When RaSrCaFeS6 (F-43m) (spins alternating (111) planes) is calculated with DFT (PBEsol), the magnetic moment is 0.00 μB per atom.
We ran rMS-RPBEl on NNi$_8$ (Fm$\bar{3}$m) and found that its theoretical band gap is 0.00 eV.
We ran r2SCAN+rVV10 on GeMnSe$_4$ (P2/m) (spin-polarized, FM) and found that its magnetic moment is 0.46 μB per atom.
When CuIn$_4$Ni$_2$ (R$\bar{3}$m) is calculated with MACE-MPA-0 (machine-learned potential) (remark: without LO-TO splitting), the highest zone-center phonon is 203 cm⁻¹.
We ran MS1 on Ba$_3$O$_4$Zn (Amm2) and found that its formation energy is -2.22 eV per atom.
We ran DFT (r2SCAN) on ordered Hf$_{1.5}$Zr$_{1.5}$N (R32) (under 3 GPa) and found that its volume is 17.4 Å³ per atom.
We ran AM05 on TaCsBr3 (P63/mmc) (remark: doubtful: it includes the strain energy of another functional's geometry) and found that its formation energy is -0.97 eV per atom.
We ran DFT (r2SCAN) on Au$_4$FePdSb (P4/mmm) (remark: not the ground state) and found that its magnetic moment is 0.00 μB per atom.
We ran DFT-LDA on Co$_2$InY$_2$ (P4/mbm) (remark: doubtful) and found that its density of states within about 0.2 eV of the Fermi level is 0.923 states/eV per atom, its spin polarisation near the Fermi level is -6.14 % and its largest spin moment on one atom is 0.153 μB.
When tetradymite-type Sb$_2$SeTe$_2$ (applied [1$\bar{1}$00]–[0001] shear of +3.6%) is calculated with r2SCAN+D3(BJ), the energy relative to the unstrained cell is 1.905 meV/atom and the shear stress is 0.491 GPa.
We ran DFT (PBEsol) on Rh2Co3 (Fmmm) (at 10 GPa) and found that its volume is 11.7 Å³ per atom.
When As$_4$Mg$_2$SiSn (I$\bar{4}$) (+2% equibiaxial strain in (100)) is calculated with DFT (PBEsol), the hole mass (harmonic mean over directions) is 0.182 m_e, the median energy of the optical transitions is 3.419 eV, the energy relative to the unstrained cell is 4.376 meV/atom and the mean in-plane stress, positive in tension is 1.359 GPa.